Calculated properties

NH₃(ad) → NH₂(ad) + H(ad) on EtCp/Ir(211) (EtCp precoverage 1.6 × 10¹⁴ cm⁻²) (supercell area of 1.82 nm²) was studied in harmonic transition-state theory on RPBE//rev-vdW-DF2 (remark: any barrier to entering the layer is left out), where its log10 of the unblocked reaction probability per gas-surface encounter at 300 °C (no blocking by the layer) equals -4.6.